Calculated properties

compound & space group & method & result \\
\hline
3R-TaSe2 & - & r²SCAN+rVV10 & energy per unit area required to peel a layer from the bulk 22.35 meV Å⁻² \\
monoclinic Bi3TeS6 & P21/m & r²SCAN+rVV10 & energy per unit area required to peel a layer from the bulk 46.3 meV Å⁻²; exfoliation energy without dispersion correction 28.9 meV Å⁻² \\
trigonal Cr2SiO8 & P-3 & r²SCAN+rVV10 & energy per unit area required to peel a layer from the bulk 19.0 meV Å⁻² \\
tetragonal TlAs & P4/nmm & r²SCAN+rVV10 & energy per unit area required to peel a layer from the bulk 50.2 meV Å⁻²; exfoliation energy without dispersion correction 32.07 meV Å⁻² \\
rhombohedral TeSe2 & R-3m & r²SCAN+rVV10 & energy per unit area required to peel a layer from the bulk 20.3 meV Å⁻²; exfoliation energy without dispersion correction 5.21 meV Å⁻² \\
orthorhombic USnTe4 & Imm2 & r²SCAN+rVV10 & energy per unit area required to peel a layer from the bulk 24.74 meV Å⁻² \\
Hf3Se2 & I4/mmm & r²SCAN+rVV10 & energy per unit area required to peel a layer from the bulk 31.6 meV Å⁻² \\
trigonal CoGa2Se4 & P-3m1 & r²SCAN+rVV10 & energy per unit area required to peel a layer from the bulk 16.92 meV Å⁻² \\
orthorhombic GeAsSe & Pnna & r²SCAN+D4 & energy per unit area required to peel a layer from the bulk 15.8 meV Å⁻²; exfoliation energy without dispersion correction 5.35 meV Å⁻² \\
InGeSe3 & R-3 & vdW-DF3-opt2 & energy per unit area required to peel a layer from the bulk 18.7 meV Å⁻² \\
YGeTe3 & P21/m & r²SCAN+rVV10 & energy per unit area required to peel a layer from the bulk 21.2 meV Å⁻²; exfoliation energy without dispersion correction 5.61 meV Å⁻² \\
monoclinic LiAuI4 & P21/c & r²SCAN+D4 & energy per unit area required to peel a layer from the bulk 11.4 meV Å⁻² \\
TiGeTe4 & Cmc21 & r²SCAN+D4 & energy per unit area required to peel a layer from the bulk 18.8 meV Å⁻²; exfoliation energy without dispersion correction 6.45 meV Å⁻² \\
triclinic Co5Te4O11Cl4 & P-1 & r²SCAN+U+rVV10 & energy per unit area required to peel a layer from the bulk 18.5 meV Å⁻² \\
trigonal WSeS & P-3m1 & r²SCAN+D4 & energy per unit area required to peel a layer from the bulk 20.7 meV Å⁻²; monolayer ionization potential 5.64 eV; total magnetic moment per area of an isolated single layer 0 μB per nm²; calculated difference between the minimum direct gap and the fundamental band gap of the freestanding monolayer 0.00 eV; calculated bulk-to-monolayer band-gap widening 0.81 eV \\
tetragonal Ta2Se & P4/nmm & r²SCAN+rVV10 & energy per unit area required to peel a layer from the bulk 34.3 meV Å⁻²; exfoliation energy without dispersion correction 8.36 meV Å⁻² \\